La2GaAl5 in Amm2, (010) surface, 6.6 Å film / DFT-r2SCAN / calculated band-gap energy: 0.00 eV
ZrV2Ru3 in P4/mmm / mBEEF (remark: doubtful: it includes the strain energy of another functional's geometry) / heat of formation: -0.44 eV per atom